Relaxed structures from a DFT study of these cases:
- S in place of one Zr atom 1.1 Å below the Si-terminated ZrSi2(021) surface; axes c < a < b
- S in place of one Zr atom 4.3 Å below the Si-terminated ZrSi2(021) surface; axes c < a < b
- S in place of one Zr atom 4.6 Å below the Si-terminated ZrSi2(021) surface; axes c < a < b

They can include metastable forms, forms that only their symmetry keeps from distorting, and reference structures, such as a clean host or a free molecule. Many lattices were held, and may come from another functional. Learned potentials proposed many of the starting structures, and made any amorphous part.

A slab (1 S, 32 Si and 15 Zr atoms), relaxed in rev-vdW-DF2 with the first 16 atoms held:
48
Lattice="8.4584 0 0 -1.6152 7.2137 0 0 0 25.7" pbc="T T F"
Si 7.926 1.775 5.5
Si 7.119 5.381 5.5
Si 4.59 1.028 5.852
Si 3.782 4.634 5.852
Zr 1.922 0.43 6.544
Zr 1.115 4.037 6.544
Zr 6.049 3.248 6.8
Zr 5.241 6.855 6.8
Si 3.381 2.651 7.493
Si 2.574 6.258 7.493
Si 0.045 1.904 7.844
Si -0.763 5.511 7.844
Si 6.331 1.417 8.789
Si 5.524 5.024 8.789
Si 2.995 0.67 9.141
Si 2.187 4.277 9.141
Zr 0.324 0.068 9.83
Zr -0.49 3.683 9.836
Zr 3.653 6.496 10.141
Zr 4.456 2.89 10.151
Si 1.789 2.295 10.775
Si 0.985 5.906 10.806
Si 6.916 1.532 11.145
Si 6.086 5.163 11.147
Si 4.765 1.046 12.125
Si 3.935 4.686 12.137
Si 1.4 0.324 12.42
Si 0.579 3.937 12.433
Zr 6.357 3.315 13.104
Zr 5.59 6.948 13.167
Zr 2.868 2.51 13.373
Zr 2.058 6.15 13.454
Si 0.241 1.956 14.124
Si -0.585 5.574 14.062
Si 5.274 1.155 14.488
Si 4.493 4.786 14.519
Si 2.278 4.165 15.392
Si 2.986 0.779 15.466
Si 7.343 3.703 15.594
Si 8.292 0.02 15.868
Zr 4.76 2.903 16.44
Zr 3.887 6.526 16.444
Zr 0.461 5.691 16.776
Si 7.479 1.922 17.137
Si 6.241 5.242 17.229
Si 3.399 0.768 17.748
Si 2.591 3.949 17.723
S 0.542 3.476 18.375

A slab (1 S, 32 Si and 15 Zr atoms), relaxed in rev-vdW-DF2 with the first 16 atoms held:
48
Lattice="8.4584 0 0 -1.6152 7.2137 0 0 0 25.7" pbc="T T F"
Si 7.926 1.775 5.5
Si 7.119 5.381 5.5
Si 4.59 1.028 5.852
Si 3.782 4.634 5.852
Zr 1.922 0.43 6.544
Zr 1.115 4.037 6.544
Zr 6.049 3.248 6.8
Zr 5.241 6.855 6.8
Si 3.381 2.651 7.493
Si 2.574 6.258 7.493
Si 0.045 1.904 7.844
Si -0.763 5.511 7.844
Si 6.331 1.417 8.789
Si 5.524 5.024 8.789
Si 2.995 0.67 9.141
Si 2.187 4.277 9.141
Zr 0.327 0.071 9.836
Zr -0.487 3.683 9.835
Zr 4.457 2.896 10.148
Zr 3.651 6.499 10.15
Si 1.791 2.293 10.789
Si 0.989 5.904 10.811
Si 6.903 1.549 11.136
Si 6.091 5.152 11.138
Si 4.743 1.063 12.125
Si 3.938 4.678 12.131
Si 1.403 0.315 12.434
Si 0.591 3.922 12.436
Zr 6.372 3.319 13.13
Zr 5.572 6.935 13.11
Zr 2.862 2.556 13.397
Zr 2.059 6.144 13.475
Si -0.577 5.526 14.05
Si 0.231 1.933 14.154
Si 5.276 1.197 14.471
Si 4.518 4.815 14.491
Si 3.018 0.81 15.441
Si 2.373 4.25 15.514
Si 7.404 3.655 15.742
Si 6.65 7.038 15.651
Zr 4.695 2.96 16.433
Zr 4.025 6.633 16.413
Zr 0.5 5.813 16.724
Si 7.365 1.637 17.005
Si 6.301 5.202 17.312
Si 3.524 0.848 17.727
Si 1.924 3.554 17.773
S 0.715 1.676 18.26

A slab (1 S, 32 Si and 15 Zr atoms), relaxed in rev-vdW-DF2 with the first 16 atoms held:
48
Lattice="8.4584 0 0 -1.6152 7.2137 0 0 0 25.7" pbc="T T F"
Si 7.926 1.775 5.5
Si 7.119 5.381 5.5
Si 4.59 1.028 5.852
Si 3.782 4.634 5.852
Zr 1.922 0.43 6.544
Zr 1.115 4.037 6.544
Zr 6.049 3.248 6.8
Zr 5.241 6.855 6.8
Si 3.381 2.651 7.493
Si 2.574 6.258 7.493
Si 0.045 1.904 7.844
Si -0.763 5.511 7.844
Si 6.331 1.417 8.789
Si 5.524 5.024 8.789
Si 2.995 0.67 9.141
Si 2.187 4.277 9.141
Zr 0.329 0.07 9.831
Zr -0.485 3.682 9.832
Zr 4.461 2.892 10.142
Zr 3.649 6.499 10.147
Si 1.793 2.298 10.778
Si 0.989 5.905 10.811
Si 6.911 1.546 11.138
Si 6.095 5.154 11.141
Si 4.759 1.056 12.126
Si 3.951 4.686 12.139
Si 1.4 0.31 12.435
Si 0.591 3.928 12.433
Zr 6.384 3.316 13.131
Zr 5.581 6.942 13.119
Zr 2.873 2.537 13.375
Zr 2.053 6.144 13.479
Si 0.241 1.953 14.117
Si -0.606 5.545 14.055
Si 5.297 1.174 14.484
Si 4.514 4.812 14.486
Si 2.999 0.842 15.449
Si 2.273 4.132 15.444
Si 7.459 3.592 15.799
Si 6.657 7.154 15.752
Zr 4.75 2.966 16.448
Zr 3.97 6.573 16.443
Zr 0.501 5.794 16.671
Si 7.141 1.595 17.098
Si 6.354 5.252 17.282
Si 3.413 0.704 17.75
Si 2.574 4.447 17.74
S 3.513 2.694 18.743

A slab (1 S, 32 Si and 15 Zr atoms), relaxed in rev-vdW-DF2 with the first 16 atoms held:
48
Lattice="8.4584 0 0 -1.6152 7.2137 0 0 0 25.7" pbc="T T F"
Si 7.926 1.775 5.5
Si 7.119 5.381 5.5
Si 4.59 1.028 5.852
Si 3.782 4.634 5.852
Zr 1.922 0.43 6.544
Zr 1.115 4.037 6.544
Zr 6.049 3.248 6.8
Zr 5.241 6.855 6.8
Si 3.381 2.651 7.493
Si 2.574 6.258 7.493
Si 0.045 1.904 7.844
Si -0.763 5.511 7.844
Si 6.331 1.417 8.789
Si 5.524 5.024 8.789
Si 2.995 0.67 9.141
Si 2.187 4.277 9.141
Zr 0.311 0.062 9.834
Zr -0.509 3.679 9.852
Zr 4.47 2.897 10.12
Zr 3.647 6.5 10.168
Si 1.767 2.297 10.636
Si 1.009 5.912 10.768
Si 6.852 1.519 11.154
Si 6.024 5.151 11.152
Si 4.683 1.133 12.175
Si 3.891 4.569 12.174
Si 1.288 0.099 12.436
Si 0.451 4.037 12.46
S 1.985 2.267 12.941
Zr 6.342 3.317 13.146
Zr 5.506 6.909 13.174
Zr 2.021 6.133 13.432
Si -0.689 5.54 14.197
Si 0.023 1.903 14.289
Si 5.269 1.211 14.505
Si 4.472 4.758 14.507
Si 3.115 0.775 15.396
Si 2.32 4.221 15.371
Si 7.326 3.579 15.918
Si 6.551 7.102 15.91
Zr 4.623 2.941 16.517
Zr 3.833 6.533 16.469
Zr 0.43 5.777 16.696
Zr 1.205 2.164 16.769
Si 7.045 1.563 17.347
Si 6.235 5.191 17.439
Si 2.554 4.4 17.734
Si 3.387 0.721 17.751

A slab (1 S, 32 Si and 15 Zr atoms), relaxed in rev-vdW-DF2 with the first 16 atoms held:
48
Lattice="8.4584 0 0 -1.6152 7.2137 0 0 0 25.7" pbc="T T F"
Si 7.926 1.775 5.5
Si 7.119 5.381 5.5
Si 4.59 1.028 5.852
Si 3.782 4.634 5.852
Zr 1.922 0.43 6.544
Zr 1.115 4.037 6.544
Zr 6.049 3.248 6.8
Zr 5.241 6.855 6.8
Si 3.381 2.651 7.493
Si 2.574 6.258 7.493
Si 0.045 1.904 7.844
Si -0.763 5.511 7.844
Si 6.331 1.417 8.789
Si 5.524 5.024 8.789
Si 2.995 0.67 9.141
Si 2.187 4.277 9.141
Zr 0.326 0.08 9.837
Zr -0.486 3.673 9.84
Zr 4.473 2.895 10.132
Zr 3.657 6.503 10.18
Si 1.826 2.306 10.847
Si 1.003 5.907 10.78
Si 6.847 1.524 11.131
Si 6.043 5.152 11.124
Si 4.663 1.172 12.203
Si 3.905 4.538 12.204
Si 1.441 0.266 12.401
Si 0.618 3.979 12.406
Zr 6.439 3.351 13.096
Zr 5.62 6.928 13.123
Zr 2.134 6.163 13.401
Si -0.55 5.563 14.072
Si -0.017 1.887 14.163
S 2.148 2.361 14.174
Si 5.46 1.258 14.505
Si 4.671 4.806 14.51
Si 3.359 0.745 15.406
Si 2.55 4.362 15.395
Si 7.488 3.593 15.847
Si 6.7 7.163 15.853
Zr 4.056 6.594 16.509
Zr 4.841 2.983 16.565
Zr 0.585 5.806 16.594
Zr 1.356 2.198 16.669
Si 7.202 1.604 17.354
Si 6.428 5.231 17.37
Si 3.488 0.786 17.739
Si 2.688 4.388 17.734

A slab (1 S, 32 Si and 15 Zr atoms), relaxed in rev-vdW-DF2 with the first 16 atoms held:
48
Lattice="8.4584 0 0 -1.6152 7.2137 0 0 0 25.7" pbc="T T F"
Si 7.926 1.775 5.5
Si 7.119 5.381 5.5
Si 4.59 1.028 5.852
Si 3.782 4.634 5.852
Zr 1.922 0.43 6.544
Zr 1.115 4.037 6.544
Zr 6.049 3.248 6.8
Zr 5.241 6.855 6.8
Si 3.381 2.651 7.493
Si 2.574 6.258 7.493
Si 0.045 1.904 7.844
Si -0.763 5.511 7.844
Si 6.331 1.417 8.789
Si 5.524 5.024 8.789
Si 2.995 0.67 9.141
Si 2.187 4.277 9.141
Zr 0.28 0.065 9.835
Zr -0.482 3.677 9.82
Zr 4.464 2.891 10.133
Zr 3.639 6.501 10.148
Si 1.794 2.27 10.762
Si 0.967 5.931 10.755
Si 6.872 1.625 11.181
Si 6.1 5.071 11.178
Si 4.78 1.105 12.157
Si 3.986 4.65 12.154
Si 1.363 0.301 12.375
Si 0.626 3.933 12.358
Zr 5.524 6.92 13.122
Zr 2.827 2.535 13.414
Zr 2.034 6.14 13.387
S 7.127 3.516 13.765
Si 0.251 1.811 14.14
Si -0.609 5.713 14.162
Si 5.318 1.272 14.479
Si 4.524 4.735 14.476
Si 3.168 0.701 15.406
Si 2.338 4.332 15.407
Si 6.53 7.154 15.865
Si 7.37 3.556 16.17
Zr 3.834 6.545 16.443
Zr 4.63 2.941 16.515
Zr 1.259 2.158 16.689
Zr 0.427 5.804 16.707
Si 7.052 1.524 17.39
Si 6.208 5.245 17.393
Si 3.396 0.754 17.749
Si 2.577 4.381 17.743

A slab (1 S, 32 Si and 15 Zr atoms), relaxed in rev-vdW-DF2 with the first 16 atoms held:
48
Lattice="8.4584 0 0 -1.6152 7.2137 0 0 0 25.7" pbc="T T F"
Si 7.926 1.775 5.5
Si 7.119 5.381 5.5
Si 4.59 1.028 5.852
Si 3.782 4.634 5.852
Zr 1.922 0.43 6.544
Zr 1.115 4.037 6.544
Zr 6.049 3.248 6.8
Zr 5.241 6.855 6.8
Si 3.381 2.651 7.493
Si 2.574 6.258 7.493
Si 0.045 1.904 7.844
Si -0.763 5.511 7.844
Si 6.331 1.417 8.789
Si 5.524 5.024 8.789
Si 2.995 0.67 9.141
Si 2.187 4.277 9.141
Zr 0.279 0.064 9.834
Zr -0.483 3.677 9.821
Zr 4.464 2.89 10.13
Zr 3.638 6.502 10.145
Si 1.794 2.27 10.761
Si 0.965 5.929 10.754
Si 6.874 1.629 11.187
Si 6.101 5.069 11.182
Si 3.977 4.648 12.147
Si 4.773 1.104 12.152
Si 1.359 0.298 12.373
Si 0.611 3.925 12.354
Zr 5.518 6.919 13.117
Zr 2.816 2.534 13.413
Zr 2.025 6.134 13.384
S 7.082 3.516 13.821
Si 0.235 1.818 14.13
Si -0.617 5.705 14.158
Si 5.301 1.262 14.471
Si 4.501 4.734 14.466
Si 3.154 0.696 15.401
Si 2.32 4.331 15.405
Si 6.528 7.151 15.857
Si 7.367 3.557 16.189
Zr 3.829 6.543 16.439
Zr 4.621 2.938 16.506
Zr 1.253 2.156 16.689
Zr 0.421 5.806 16.712
Si 7.046 1.517 17.385
Si 6.2 5.252 17.396
Si 3.394 0.755 17.746
Si 2.575 4.379 17.74
